YRe2SiC (Cmcm)
functional: PBE
density: 10.60 g/cm³
mean distance to the nearest neighbour: 2.211 Å
lattice constant a: 3.953 Å
lattice constant b: 10.93 Å
lattice constant c: 7.276 Å
mean distance from the Y site to its 17 nearest neighbours: 3.164 Å

MoWCO (P3m1)
functional: PBE
density: 10.38 g/cm³
mean distance to the nearest neighbour: 2.018 Å
lattice constant a: 2.979 Å
lattice constant c: 6.408 Å
mean distance from the Mo site to its 4 nearest neighbours: 2.084 Å

hexagonal ReMoS₄ (P6̄m2)
functional: PBE+D3(BJ)
density: 6.682 g/cm³
mean distance to the nearest neighbour: 2.399 Å
lattice constant a: 3.140 Å
lattice constant c: 11.95 Å
mean distance from the Mo site to its 6 nearest neighbours: 2.399 Å

La4Si3O12 (R-3)
functional: PBE
density: 6.547 g/cm³
mean distance to the nearest neighbour: 1.923 Å
lattice constant a: 5.307 Å
lattice constant c: 25.95 Å
mean distance from the Si site to its 6 nearest neighbours: 1.850 Å
lab value: La4Si3O12 (hexagonal, P63/m): density 5.3 g/cm³